{"compound": "Ru(0001) surface with complete fcc-hollow H coverage against amorphous HfO₂ with an OH density of 6.7 nm⁻²", "system": "initial uptake of tetrakis(dimethylamido)hafnium with no inhibitor, precursor supplied at 10 Pa", "method": "transition-state theory on r2SCAN+rVV10 (no better than guessing on published processes)", "remark": "this method missed its lab check on sticking probabilities; first steps on ideal surfaces, not a film's selectivity; one patch of a glass that a learned potential made; the limits are for a further step that takes 1 s or no time; this approach missed its lab check on selectivity; uptake on H-covered Ru is rough", "lower limit of the decadic logarithm of the H-covered Ru/HfO₂ uptake rate ratio at 150 °C": -5.3, "lower limit of the decadic logarithm of the H-covered Ru/HfO₂ uptake rate ratio at 250 °C": -6.7, "lower limit of the decadic logarithm of the H-covered Ru/HfO₂ uptake rate ratio at 350 °C": -6.6, "upper bound on log10 of the H/Ru-to-HfO₂ uptake rate ratio (150 °C)": -1.2, "upper bound on log10 of the H/Ru-to-HfO₂ uptake rate ratio (250 °C)": -2.2, "upper bound on log10 of the H/Ru-to-HfO₂ uptake rate ratio (350 °C)": -2.8}